Computed values

Compound & Symmetry & System & Functional & Remark & Result \\
\hline
amorphous InGaZnO4 with 6.9 OH per nm² & - & band of the rock of CH3 bonded to Ga (the higher in wavenumber of 2 such; 2 modes per cell) at the reacting site before the step O-GaMe2* + H2O → O-GaMe(OH)* + CH4 (earlier: GaMe3 binds at O-H and loses Me as CH4), 1.2 nm² cell & PBEsol & not checked against measurements; one small patch, and a learned potential made the glass; noisy force constants; rough, from few k-points & absolute IR intensity A per cell (E ∥ surface, both directions summed) 48 km/mol \\
wurtzite AlN & P6_3mc, No. 186 & Sc(Al)–Si(Al), most favourable atomic arrangement for each defect charge & HSE06 & not checked against measurements & (0/-1) charge transition level above the VBM at -1.5% hydrostatic volume change 5.331 eV; (0/-1) charge transition level above the VBM at +1.5% hydrostatic volume change 5.213 eV; Fermi level above E_V at which the stable charge state changes between 0 and -1, with -2% biaxial strain in the (001) plane 5.458 eV; Fermi level above E_V at which the stable charge state changes between 0 and -1, with +2% biaxial strain in the (001) plane 4.969 eV; thermodynamic transition level (0/-1) relative to the valence band maximum, uniaxial stress along [100] giving -1% strain, energetically preferred orientation 5.310 eV; thermodynamic transition level (0/-1) relative to the valence band maximum, uniaxial stress along [100] giving +1% strain, energetically preferred orientation 5.211 eV \\
Pmc2₁ MgZnO2 with an Mo-for-Zn substitution level of 3.12% (6.6×10²⁰ cm⁻³) & - & ordered alloy, periodic array of neutral dopants, at the undoped r2SCAN lattice, site symmetry 1, no spin-orbit coupling & LAK on r2SCAN geometries & not checked against measurements; another form is close in energy, and other methods may prefer it & E_F − E_C (rigid-band approximation, undoped host at the same electron concentration) 0.740 eV; DOS at the Fermi level in the rigid-band approximation (undoped host, same electron density) 1.6e+21 per eV per cm³ \\
one additional O atom incorporated in an amorphous Cu50Zr50 matrix & - & average over simulation cells, zero-point energy not included & RPBE on rescaled r2SCAN geometries & not checked against measurements; a site's energy may be too low, if the glass itself settled; a most stable site has a host atom moved to another place, and a lower one may have been missed; for H in metallic glasses such barriers are mostly above the measured ones; a learned potential made the glass & diffusion activation energy 1.58 eV \\